First-principles data

Formula, Space group, System, Functional, Remark, Result
rhombohedral Pb2CdSnSe4, R3m, -, HSE12, -, calculated band gap Eg 0.8 eV
NbW3SSe7, Pm, "neutral Se-on-W antisite (site 2 of 3), 24-atom cell", GFN1-xTB (tight binding), -, density of states within about 0.4 eV of the Fermi energy 0.502 states/eV per atom
tetragonal Ta3WMo2, P4/mmm, -, DFT-HSE06, doubtful: it includes the strain energy of another functional's geometry, E_f -0.2 eV/atom
rhombohedral In3Ga2P2Sb3(11-20) surface, R3m, 8.6 Å thick layer, DFT-r2SCAN, -, VBM depth below vacuum 5.0 eV
monoclinic TaSn3TeS5Se2, Pm, -, rev-vdW-DF2, -, E_f -0.5 eV/atom
Sr4Ga2SiGeN2, Pm, -, DFT-PBEsol, -, E_f -0.7 eV/atom
thortveitite-type indium disilicate, -, "Ge-on-In substitution, 1 of 6 replaced", r2SCAN+rVV10, -, M_tot per cell 1 Bohr magnetons; maximum local spin moment 0.267 Bohr magnetons
monoclinic Ti3Rh4In, C2/m, -, DFT-HSE06, -, density of states within about 0.4 eV of the Fermi energy 0.465 states/eV per atom
orthorhombic ordered InP0.2As0.8(100) surface, Imm2, 8.6 Å thick layer, DFT-HSE06, -, nearest-neighbor distance averaged over all atoms 2.586 Å; separation of the film's two opposite outermost atomic planes 7.029 Å; min. internuclear distance 2.520 Å
Mg6NiO8, Fm-3m, "neutral Li interstitial, 60-atom cell", DD-r2SCANH, -, calculated maximum bandgap in the neighbourhood of the Fermi energy 3.360 eV; calculated gap between the highest occupied and lowest unoccupied levels 3.360 eV; M_tot per cell 1 Bohr magnetons; maximum local spin moment 1.034 Bohr magnetons
triclinic Hf4Zr3ScAl12, P1, -, DFT-r2SCAN, -, E_f -0.5 eV/atom
Sr2MgPoO6, C2/m, "neutral O vacancy (3-fold site), 30-atom cell, from the pure elements", DFT-PBEsol, -, defect formation energy 2.0 eV
monoclinic Zn2In4Se5S3, Pm, -, rev-vdW-DF2, -, mixing energy relative to ZnIn2S4 and ZnIn2Se4 in the R3m structure 2.220 meV atom⁻¹
Au2Cu2SnSb, I4mm, -, DFT-PBEsol, -, calculated band gap Eg 0.0 eV
Zr2TiGeO8, C2/m, "neutral O vacancy (next to 1 Ge and 2 Zr), 36-atom cell, from the pure elements", r2SCAN+rVV10, -, defect formation energy 4.7 eV
C14 Be2Re, -, -, PET-OMat-S (machine-learned potential), -, average volume per atom 10 Å^3/atom